Computed values

1. bare ruthenium(0001), reaction HfCp(NMe2)3 → Hf(C5H5)(NMe2)2* + NMe2* (HfCp(NMe2)3 = (cyclopentadienyl)tris(dimethylamido)hafnium) at a full inhibitor layer of butanoic acid (bound by nPrCOOH → C4H7O2* + ½ H2; 6.3 per nm²), less one molecule per cell,, 1.57 nm² surface unit cell: rev-vdW-DF2//r2SCAN+rVV10 (remark: not checked against measurements; from a constrained structure, not a true saddle) transition-state energy (relative to the separated reactants) 5.74 eV, activation barrier (from the adsorbed state) 6.25 eV, shift of the transition-state energy by the inhibitor (inhibited less uninhibited surface, each at its best site) 7.52 eV
2. AlN(0001) surface with three quarters of its outermost Al atoms capped by OH and the remainder by H2O, etch step *Al + *OH + HF(g) + NH3(g) → *Al-F + H2O(g) + NH3(g) (HF turning OH into H2O, with NH3 as the proton's relay), 1.00 nm² supercell: HSE06-D3(BJ)//r2SCAN+rVV10 (remark: one edge is a state of the slab's back; the polar slab has an unscreened field; the surface is metastable, as it has a lower form) calculated gap of the thin slab with its surface states (before the step) 4.01 eV, highest occupied level of the slab (before the step, relative to vacuum) -7.56 eV, lowest unoccupied level of the slab (before the step, relative to vacuum) -3.55 eV
3. dried amorphous SiO2, with strained, exposed Si and 1.4 free OH per nm², C atom (in C9H17N2Zr; bonded to H, 2 C and Zr; one of 5 alike) of reacted ZrCp(NMe2)3 (split into C9H17N2Zr (on O) and C2H6N (on Si)), coverage 0.69 per nm²: r2SCAN ΔSCF on r2SCAN+rVV10 geometries (remark: not checked against measurements; one small patch, and a learned potential made the glass; the surface is metastable, as it has a lower form; other products may be lower) core-level C 1s binding-energy shift (relative to C bonded to H, 2 C and Zr in gaseous ZrCp(NMe2)3) 0.01 eV, initial-state part of the C 1s shift (relative to C bonded to H, 2 C and Zr in gaseous ZrCp(NMe2)3) 0.62 eV, final-state (screening) part of the C 1s shift (relative to C bonded to H, 2 C and Zr in gaseous ZrCp(NMe2)3) -0.61 eV
4. pseudomorphic Rh on W(110), 1 monolayer: r2SCAN+rVV10 work function 4.27 eV, shortest distance from the first layer to substrate W 2.59 Å, Bader charge per atom of the first layer -0.43 e, magnitude of the top layer's Hirshfeld spin moment per atom 0.00 μB, top layer's d-band centre relative to the Fermi level -1.89 eV
5. RhCl(PF3)2* → Rh(PF3)2* + Cl* on Rh(111) precovered with 2.5 Cl/nm², 1.57 nm² surface supercell: harmonic transition-state theory on RPBE//rev-vdW-DF2 (remark: may be too fast, as any rise to the separated fragments isn't counted) log10 of the reaction probability per collision from the gas (300 °C, if the layer doesn't block it) 0.0
6. third transition state in the aqueous cleavage of the Si-O bond of Si(OH)2F-OSiH3 (a cluster model of SiO2) by water (helped by H2SO4), 3 further explicit waters, etchant at 1 mol/L, its parts already together, associative path; at this point: H transfer: B3LYP-D4/C-PCM Si-O distance (bond to the leaving group) 1.841 Å, magnitude of the imaginary frequency 565 cm-1
7. transition state for gas-phase ligand exchange between SiF4 and Si2H6 to give SiHF3 and SiH3SiH2F, via the spin-singlet route: ωB97X-D3(BJ) Si-F distance (forming bond) 1.95 Å, Si-F Mayer bond order (forming bond) 0.45
8. amorphous InGaZnO_x (In/Ga/Zn molar ratio 2/1/3), Zn atom (bonded to 5 O at 1.97 to 2.23 Å), pristine, quenched model 2: r2SCAN with semicore states (remark: such values missed their lab check; a learned potential made the glass) quadrupole coupling C_Q of ⁶⁷Zn 15.7 MHz
9. reaction Ni(tmeda)Cl2(g) + 2 SiH3CH3(g) → NiSi2(s) + tmeda(g) + C2H2(g) + 4 H2(g) + 2 HCl(g), tmeda: tetramethylethylenediamine: optB88-vdW//rev-vdW-DF2 (remark: this method missed its lab check, putting depositions too far uphill) electronic reaction energy 3.66 eV, reaction free energy with each gas at 1 bar (200 °C) 0.03 eV, reaction free energy with each gas at 1 bar (300 °C) -0.59 eV, reaction free energy with each gas at 1 bar (400 °C) -1.23 eV
10. O at the W Σ3 (111) symmetric tilt GB with [1-10] tilt axis (bcc), most compressed W substitutional site, solute coverage 1/0.70 nm⁻²: r²SCAN (remark: this method missed its lab check; the solute relaxes over 1 Å off that site) segregation energy from an interstitial site in bulk W (negative if bound) -2.35 eV
11. AlSb (F-43m), Ge_Sb defect, charge state -1, free-carrier scattering neglected: HSE06 (partly with r2SCAN force constants) + T-matrix and Boltzmann transport (remark: the same calculation in r2SCAN missed its lab check on dopants that give free carriers; the defect's scattering is probably a little low) threshold defect concentration (lowering the lattice thermal conductivity at 300 K by 10%) 1.4e+19 cm⁻³, threshold defect concentration (lowering the lattice thermal conductivity at 300 K by 50%) 2.6e+20 cm⁻³
12. gas-phase reaction HfCp(OH)3 → HfCp(OH)2 + OH: a collision-limit estimate on ωB97M-V//PBE0-D3(BJ) (remark: not checked against measurements) log10 of an upper bound on the high-pressure rate constant in s⁻¹ (200 °C) -39.5, log10 of an upper bound on the high-pressure rate constant in s⁻¹ (300 °C) -29.6, log10 of an upper bound on the high-pressure rate constant in s⁻¹ (400 °C) -22.7
13. bare RuAl(110) surface, surface Al atom (bonded to 6 Ru and 3 Al, and to F of the adsorbate; level with the adsorbate-free surface's top heavy atom) beside reacted CF2 (split into CF (on Ru) and F (on Al)), surface coverage 1.00 nm⁻²: RPBE ΔSCF on r2SCAN+rVV10 geometries (remark: its lab check passed, but had no case like this; other products may be lower) core-level Al 2p3/2 binding-energy shift (relative to the substrate's own line) 1.07 eV
14. electron-induced heterolysis SiH2(NCO) → SiH2⁺ + NCO⁻ in the gas phase: ωB97M-V//ωB97X-D3(BJ) (remark: not checked against measurements) thermochemical threshold energy at 0 K 9.43 eV
15. ZrO2 (polar orthorhombic Pca2₁) doped with Al on 6.25% of the cation sublattice and charge-balanced by vacancies on 1.56% of O sites, (001) film, equibiaxial strain -3%, one SQS realization, cell contents Zr30Al2O63: DFT-LDA (remark: not checked against measurements) mean static permittivity (at fixed strain) 25.1, static permittivity normal to the film (at fixed strain) 31.3, mean optical permittivity 5.40, static permittivity along the long axis a (at fixed strain) 19.8, static permittivity along b (at fixed strain) 24.2, static permittivity along the polar axis c (at fixed strain) 31.3
16. the reaction Al(CH3CH(CH2)CH3)3Cl* → Al(CH3CH(CH2)CH3)2Cl* + CH3CH(CH2)CH3* on Al-terminated Al3Ta(110): harmonic transition-state theory on rev-vdW-DF2 (remark: this method missed its lab check on barriers; an earlier saddle may be higher; only an estimate, as no saddle converged; further bonds break past the saddle) log10 of the forward rate constant in s⁻¹ (200 °C) 8.0, log10 of the forward rate constant in s⁻¹ (300 °C) 8.9, log10 of the forward rate constant in s⁻¹ (400 °C) 9.5
17. gas-phase reaction [Ti(vinyl)4]2 → 2 Ti(vinyl)4: ωB97M(2)//PBE0-D3(BJ) (remark: not checked against measurements) dissociation enthalpy at 298 K 63.0 kJ/mol
18. ZB GaAs, Te_As defect: DD-RSH-CAM + a hydrogenic model with r2SCAN's band mass (remark: spin-orbit coupling matters here, and is left out; this method missed its lab check) transition level above valence band (+1/0) 1.57 eV, transition level below conduction band (+1/0) 0.00 eV; vs expt.: GaAs (F-43m): defect level below the conduction band = 0.006 eV (for Te, donor, low concentration); GaAs (zincblende, F-43m): defect level below the conduction band = 0.0058 eV (for Te, donor)
19. o-HfO2 (Pca2₁, polar), εxx = εyy = +2% referred to the polar phase's (101) plane, this phase's own lowest-energy orientation: DFT-LDA (remark: not checked against measurements) energy relative to the polar Pca21 film 0.0 meV per formula unit
20. gas-phase reaction Al(hfac)3 + H2O → Al(OH)(hfac)2 + Hhfac, hfac: hexafluoroacetylacetonato: ωB97M(2)//PBE0-D3(BJ) (remark: not checked against measurements) reaction enthalpy at 298 K 107.0 kJ/mol
21. anatase TiO2 with 1 Si for Ti in 8 formula units, (101) film at 0% biaxial strain, space group P-42m, the ideal anatase cell's axes, single domain at 0 K and fixed strain: DFT-LDA (remark: the same calculation in r2SCAN+rVV10 missed its lab check; r2SCAN+rVV10 missed a lab check of how strain shifts anatase's soft mode) polarization induced by 1 MV/cm (normal to the film, in the softer sense) 3.21 μC/cm², energy density stored at 1 MV/cm (normal to the film, in the softer sense) 1.59 J/cm³
22. amorphous Al2O3 with 7.2 F atoms/nm², surface Al atom (bonded to F and 4 O, and to Cl of the adsorbate; 1.8 Å below the adsorbate-free surface's top heavy atom) beside intact adsorbed HCl, surface coverage 0.90 nm⁻²: r2SCAN on r2SCAN+rVV10 geometries (remark: one small patch, and a learned potential made the glass; the surface is metastable, as it has a lower form; a bond of the surface opens) Bader charge of Al (ground state) 2.52 e, Bader charge of Al (with the core hole, counting its charge) 2.91 e
23. pre-reaction complex of the gas-phase ligand exchange ZrF4 + Zn(C2H5)2 → Zr(C2H5)F3 + Zn(C2H5)F, calculated as a singlet: ωB97X-D3(BJ) Zn-F distance (bond that the reaction forms) 2.73 Å, Zn-F Mayer bond order (bond that the reaction forms) 0.05
24. B2 IrAl (Pm-3m): GGA-PBEsol lattice constant a 2.989 Å; vs expt.: a = 2.988 Å (B2, Ir-rich, nominal 49 at.% Al, ingot alloy, XRD)
25. GaN (P63mc), tin on a gallium site at an I2-type (0001) stacking fault, charge state +1: PBEsol on r2SCAN geometries (remark: not checked against measurements) segregation energy (on the site nearest the fault plane, negative if bound, from the side of the polar fault on which the guest's energy is lower) 0.113 eV, segregation energy (on the lowest site near the fault, negative if bound, from the side of the polar fault on which the guest's energy is lower) 0.006 eV
26. homogeneous gas-phase silylation step Ta(CH3)3Cl2 + SiH4 → Ta(SiH3)(CH3)2Cl2 + CH4: transition-state theory with Eckart tunneling on ωB97M-V//ωB97X-D3(BJ) (remark: not checked against measurements) log10 of the reaction probability per collision (100 °C, high-pressure limit) -22.0, log10 of the reaction probability per collision (200 °C, high-pressure limit) -18.3, log10 of the reaction probability per collision (300 °C, high-pressure limit) -15.8, log10 of the reaction probability per collision (400 °C, high-pressure limit) -14.1
27. amorphous InGaZnO_x (In/Ga/Zn molar ratio 1/1/4), Ga atom (bonded to 5 O; 2.98 Å from the defect) at interstitial H (charge -1; as a hydroxyl; nearest metals Zn at 2.5 Å, In at 2.5 Å, Zn at 2.6 Å, Zn at 2.6 Å and In at 2.7 Å): LAK on r2SCAN geometries (remark: such values missed their lab check; a learned potential made the glass; it may ionize in a larger cell; metals trap two of the electrons, and in HSE06 such forms are almost never as stable as charge +1; includes a lasting rearrangement of the glass; the sign means little, as η is near 1) quadrupole coupling C_Q of ⁷¹Ga -21.7 MHz
28. a-InGaZnO4 cooled at a rate of 3 × 10¹² K/s, O atom (bonded to 1 In and 2 Ga; 2.68 Å from the defect) at interstitial H (charge -1; as a hydroxyl; nearest metals Ga at 2.5 Å, Zn at 2.5 Å, In at 2.6 Å, In at 2.6 Å and Zn at 3.3 Å): r²SCAN (remark: not checked against measurements; a learned potential made the glass; it may ionize in a larger cell; metals trap two of the electrons, and in HSE06 such forms are almost never as stable as charge +1; without the cell's charged background, about 0.2 eV higher per unit of positive charge; with the core hole its sign may differ) initial-state O 1s binding-energy shift (relative to its element's mean in the defect-free film) -0.18 eV, initial-state O 1s binding-energy shift (relative to the same atom without the defect) -0.10 eV
29. wurtzite GaN with B on 4.17% of the cation sites, (0001) film at +1% biaxial strain, one quasi-random Ga46B2N48 cell: r²SCAN (remark: the same calculation in r2SCAN+rVV10 missed its lab check) optical permittivity perpendicular to c 5.46, optical permittivity along c 5.54
30. Ta2N (P-31m), dissolved Al, rich limits set by the pure elements or spontaneous vacancies, ignoring other compounds: RPBE on r2SCAN geometries (remark: not checked against measurements) equilibrium activation energy of diffusion as an interstitial, from its most stable site (Ta-rich) 6.34 eV, equilibrium activation energy of diffusion as an interstitial, from its most stable site (N-rich) 7.52 eV
31. SiO2 on the polar planes of SiC (4H polytype, model 4), O atom (bonded to 1 H at 1.01 Å and 2 Si at 1.76 to 1.77 Å; 3.2 Å from the defect's centre; 0.9 Å into the amorphous SiO2 from the interface at the Si face (0001) of 4H-SiC) at a regular C-C bond (charge +2; 1.2 Å into the 4H-SiC from the interface at the Si face (0001) of 4H-SiC) in a stack: PBEsol ΔSCF on HSE06 geometries (remark: atoms' shifts narrowly missed their lab check; one small model of the interface; a bond of the stack has broken) core-level O 1s binding-energy shift (relative to the mean line inside the amorphous SiO2 without the defect) 2.35 eV, initial-state part of the O 1s shift (relative to the mean line inside the amorphous SiO2 without the defect) 2.90 eV, final-state (screening) part of the O 1s shift (relative to the mean line inside the amorphous SiO2 without the defect) -0.55 eV
32. h-BN (P63/mmc), interstitial Mn: DD-RSH-CAM (remark: a lower state may be missing; this method missed its lab check on levels) emission width at 300 K (hole capture at charge +1) 0.61 eV